{"compound": "LaCe2Fe3Ge9", "space_group": "Fmm2", "system": "+1% biaxial strain in the (001) plane", "method": "r²SCAN", "lattice parameter along the a axis [Å]": 6.123, "b lattice parameter [Å]": 18.38, "unit-cell parameter c [Å]": 9.831, "ρ [g/cc]": 7.447, "mean nearest-neighbour distance [Å]": 2.452, "shortest bond length from Ge to its first coordination sphere [Å]": 2.246}
{"compound": "ZrCoSi", "space_group": "Pnma", "system": "-3% biaxial strain in the (100) plane", "method": "PBEsol", "electronic density of states near the Fermi level (within about 0.4 eV) [states/eV per atom]": 0.677, "strain-induced change in total energy [meV per atom]": 29.55, "average of the two in-plane principal stresses (tension taken as positive) [GPa]": -10.98}